Calculated properties

| formula | system | functional | remark | result |
|---|---|---|---|---|
| a-SiO₂ (4.1 OH/nm²) | reaction O-H* + BuCN → O-(BuCN·H)* (BuCN = pentanenitrile), 1.45 nm² periodic slab model | ωB97M-V//r2SCAN+rVV10 | r2SCAN+rVV10 missed its lab check on barriers; a lower path may exist; one patch of a glass that a learned potential made; the slab has a lower form | activation barrier relative to the adsorbed state 2.20 eV; ETS relative to the separated reactants 0.95 eV |
| Si(100)-(2×1), with one H on each dimer atom | etch step (*Si)2(*SiH)SnF + HF(g) → (*Si)2SnF2 + *SiH2 (HF breaking the Sn-Si dimer bond; Sn in place of the reacting Si atom), 1.18 nm² cell | HSE06-D3(BJ)//r2SCAN+rVV10 | r2SCAN+rVV10 missed its lab check on barriers | Ea (from the adsorbed state) 1.46 eV; TS energy relative to isolated reactants 0.90 eV; activation energy of the reverse reaction 1.26 eV |